InAl2BSb4 (space group P3m1, #156) | MACE-MPA-0 (machine-learned potential) (remark: without LO-TO splitting) | highest zone-center phonon frequency: 441 cm⁻¹
GaAlIn2SbAs3 (space group Pmm2, #25) | DFT (r2SCAN) | lowest optical phonon at the zone centre (negative if imaginary): 54.89 cm⁻¹